Calculated properties

Formula & Case & Method & Remark & Result \\
\hline
isolated Zr atom on free-standing monolayer 1H-MoS$_{2}$ with one Nb-for-Mo substitution & - & rev-vdW-DF2 on r²SCAN+rVV10 geometries & the same calculation in r2SCAN+rVV10 missed its lab check & energy relative to the free atom (at the transition state for passing through) -1.35 eV; energy relative to an adatom on the pristine sheet (at the transition state for passing through) 2.05 eV \\
freestanding (111)-oriented monoclinic HfO$_{2}$ (P21/c) thin film with a thickness of 5 cation layers & with 4 H2O taken up on each face per 49 Å² cell & r²SCAN+rVV10 & not checked against measurements & mean bond length of O bound to 3 cations (at the surface) 2.10 Å; mean Bader charge of O bound to 3 cations (at the surface) -1.31 e; mean bond length of O bound to 4 cations (at the surface) 2.17 Å; mean Bader charge of O bound to 4 cations (at the surface) -1.34 e; mean bond length of OH bound to 1 cation (at the surface) 2.11 Å; mean Bader charge of OH bound to 1 cation (at the surface) -0.69 e \\
reaction RhCp(CO)2* + H* → Rh(CO)2* + CpH* on Rh(111) precovered with 5.1 H per nm² & 1.57 nm² cell & harmonic transition-state theory on optB88-vdW//rev-vdW-DF2 & the same calculation in rev-vdW-DF2 missed its lab check on clean surfaces' barriers; only an estimate, as no saddle converged; may be too fast, as any rise to the separated fragments isn't counted & log10 of the forward rate constant in s⁻¹ (200 °C, per site at unit coverages) -6.6; log10 of the forward rate constant in s⁻¹ (300 °C, per site at unit coverages) -3.2; log10 of the forward rate constant in s⁻¹ (400 °C, per site at unit coverages) -0.8 \\
cleavage of the WS–O bond in gas-phase WOS & - & ωB97M-V//ωB97X-D3(BJ) & not checked against measurements; a ground state's spin is unsure; spin-contaminated & bond dissociation energy at 0 K 6.84 eV \\
SiGe:N (F-43m, [N] = 1.5×10²¹ cm⁻³, 6.25% of the Si sublattice) & ordered alloy, periodic array of neutral dopants, at the undoped r2SCAN lattice, no spin-orbit coupling & r²SCAN & not checked against measurements; one dopant per cell can't show mixed charge states & number of free carriers per dopant in the host's bands 0.00 \\
the aqueous cleavage of the Si-N bond of Si(OH)3-NH2 (a cluster model of silicon nitride) by HF & 3 further explicit waters, etchant at 1 mol/L, associative path & ωB97M-V/C-PCM//B3LYP-D4 & this method missed its lab check; the change with temperature is unreliable; ωB97M-V's Si-N barriers are far below those from measured etch rates & log10 of the Eyring rate per bond in s⁻¹ (80 °C, 1 mol/L of etchant) 9.7 \\
free-standing (110) slab of polar orthorhombic (Pca21) ZrO$_{2}$ with 8 cation layers & polar axis c, with 2 H2O taken up on each face per 37 Å² cell & one-shot HSE06 on r²SCAN+rVV10 orbitals and geometries & not checked against measurements; sensitive to the arrangement of H & change in ionisation energy from the bare film (from the bulk band edge, mean of both faces) 0.57 eV \\
the gas-phase dissociative electron attachment e⁻ + SiMe3(OAc) → SiMe2(OAc)⁻ (rearranged) + CH3 & - & ωB97M-V//ωB97X-D3(BJ) & not checked against measurements & thermochemical threshold energy at 0 K 2.67 eV \\
an isolated pair of neutral Au and Hg atoms & lowest electronic state found, relative to the separate atoms & scalar-relativistic CCSD(T) & not checked against measurements; less sure, as one determinant describes the pair poorly & interaction energy (1.2 Å apart) 161.9 eV \\
isolated neutral Mn–Ba atom pair & lowest electronic state found, the interaction energy over the bare nuclei's repulsion & scalar-relativistic r²SCAN & not checked against measurements & screening function (0.7 Å apart) 0.0227; screening function (0.8 Å apart) 0.0160; screening function (0.9 Å apart) 0.0110; screening function (1 Å apart) 0.00749; screening function (1.1 Å apart) 0.00520; screening function (1.2 Å apart) 0.00366 \\
amorphous Si$_{2}$N$_{2}$O surface model with NH$_{2}$, OH and NH groups at respective areal densities of 1.7, 3.4 and 3.4 nm⁻² & reaction O-H* + MoCl5 → O-MoCl4* + HCl, 1.18 nm² cell & r²SCAN+rVV10 & not checked against measurements; its edge-sharing tetrahedra may be unusually reactive; one patch of a glass that a learned potential made; the slab has a lower form & reaction energy (from the separated reactants to the adsorbed products) -0.83 eV; reaction energy (from the separated reactants to the separated products) -0.78 eV; desorption energy of the gaseous product 0.05 eV \\
wurtzite GaN with Zr on 6.25% of the cation sites and compensating vacancies on 2.08% of the cation sites & stress-free, one quasi-random Ga44Zr3N48 cell, single domain & r²SCAN & the same calculation in r2SCAN+rVV10 missed its lab check & piezoelectric constant d33 3.4 pm/V; piezoelectric constant d31 -1.5 pm/V; piezoelectric constant d15 -3.3 pm/V; piezoelectric constant d33,f of a clamped film (along c) 2.50 pm/V \\